Calculated properties

Formula & System & Theory & Remark & Electronic adsorption energy ΔE_ads, exothermic negative [eV] \\
\hline
EtOH adsorbed on Si(111), with one Cl on each top Si atom & associative (non-dissociative) adsorption at 0.87 nm⁻² & rev-vdW-DF2//r2SCAN+rVV10 & not checked against measurements & -0.22 \\